DFT results

DFT (PBEsol) gives ordered Zr<sub>0.5</sub>Ti<sub>1.5</sub>BiP (space group #156) (remark: without LO-TO splitting) a highest optical phonon frequency at Γ of 412 cm⁻¹.

MACE-MPA-0+D3(BJ) (machine-learned potential) gives CdHg2Zn2Se5 (space group R3m) (remark: without LO-TO splitting) a highest optical phonon frequency at Γ of 219 cm⁻¹.

PET-OMat-S (machine-learned potential) gives Sr<sub>4</sub>AgAu<sub>2</sub>Bi (space group #166) (remark: without LO-TO splitting) a highest optical phonon frequency at Γ of 121 cm⁻¹.

EAM (force field) gives Pt<sub>2</sub>NiAgCo<sub>8</sub> (space group #10) (remark: without LO-TO splitting) a highest optical phonon frequency at Γ of 286 cm⁻¹.

HSE06 hybrid DFT gives ordered Hf<sub>0.5</sub>Zr<sub>0.5</sub>Sb<sub>0.5</sub>P<sub>0.5</sub> (space group #187) (remark: without LO-TO splitting) a highest optical phonon frequency at Γ of 383 cm⁻¹.

SevenNet-0 (machine-learned potential) predicts that MoSiC<sub>2</sub> (space group #160) (remark: without LO-TO splitting) has a highest optical phonon frequency at Γ of 852 cm⁻¹.

DFT (PBEsol) gives Rb2ZnHgF6 (space group Fm-3m) (remark: without LO-TO splitting) a highest optical phonon frequency at Γ of 480 cm⁻¹.

PET-MAD-S 1.6 (machine-learned potential) predicts that BaPdSn2 (space group Pnma) (remark: without LO-TO splitting) has a highest optical phonon frequency at Γ of 166 cm⁻¹.

DFT (PBEsol) gives La<sub>3</sub>Cu<sub>2</sub>O<sub>7</sub> (space group #139) (remark: without LO-TO splitting) a highest optical phonon frequency at Γ of 653 cm⁻¹.

SevenNet-l3i5 (machine-learned potential) predicts that Sr<sub>3</sub>Cu<sub>2</sub>O<sub>5</sub> (space group #65) (remark: without LO-TO splitting) has a highest optical phonon frequency at Γ of 486 cm⁻¹.

PET-OMat-S (machine-learned potential) predicts that Co3NiAl6 (space group Amm2) (remark: without LO-TO splitting) has a highest optical phonon frequency at Γ of 394 cm⁻¹.

r2SCAN+D3(BJ) predicts that C6H4S4 (space group P21/c) (at 4.5 GPa) (remark: without LO-TO splitting) has a highest optical phonon frequency at Γ of 3259 cm⁻¹.

PET-OMat-S (machine-learned potential) gives CaV<sub>2</sub>In<sub>4</sub> (space group #139) (remark: not the ground state; without LO-TO splitting) a highest optical phonon frequency at Γ of 211 cm⁻¹.

MACE-MPA-0 (machine-learned potential) predicts that SiZr3SnO10 (space group R3m) (remark: without LO-TO splitting) has a highest optical phonon frequency at Γ of 813 cm⁻¹.

PET-OMat-S+D3(BJ) (machine-learned potential) gives TlGa<sub>3</sub>Al<sub>3</sub>Sb<sub>7</sub> (space group #160) (remark: without LO-TO splitting) a highest optical phonon frequency at Γ of 328 cm⁻¹.

PET-OMat-S (machine-learned potential) gives BeTl<sub>2</sub>TiTe<sub>4</sub> (space group #42) (remark: without LO-TO splitting) a highest optical phonon frequency at Γ of 399 cm⁻¹.

DFT (PBEsol) gives Zn2Si2P3Bi (space group C2) (remark: without LO-TO splitting) a highest optical phonon frequency at Γ of 461 cm⁻¹.

r2SCAN meta-GGA gives CaF2-type NiSi<sub>2</sub> (+1.5% biaxial strain in the (001) plane, other dimensions held) (remark: without LO-TO splitting) a highest optical phonon frequency at Γ of 324 cm⁻¹.

DFT (PBEsol) gives CdNi<sub>2</sub>Al (space group #123) (remark: without LO-TO splitting) a highest optical phonon frequency at Γ of 324 cm⁻¹.

SevenNet-0 (machine-learned potential) predicts that MgGa<sub>2</sub>S<sub>4</sub> (space group #160) (remark: without LO-TO splitting) has a highest optical phonon frequency at Γ of 382 cm⁻¹.

PET-OMAD-S (machine-learned potential) gives Nb3CAs (space group Cmcm) (remark: without LO-TO splitting) a highest optical phonon frequency at Γ of 691 cm⁻¹.

DFT (PBEsol) gives Rh<sub>2</sub>Ga<sub>2</sub>Sn (space group #164) (remark: without LO-TO splitting) a highest optical phonon frequency at Γ of 238 cm⁻¹.

EAM (force field) predicts that Ti<sub>3</sub>Pd<sub>4</sub> (space group #139) (remark: without LO-TO splitting) has a highest optical phonon frequency at Γ of 255 cm⁻¹.

PET-MAD-S 1.6 (machine-learned potential) gives ordered Ti<sub>2</sub>In<sub>0.5</sub>Ga<sub>0.5</sub>C (space group #166) (remark: without LO-TO splitting) a highest optical phonon frequency at Γ of 624 cm⁻¹.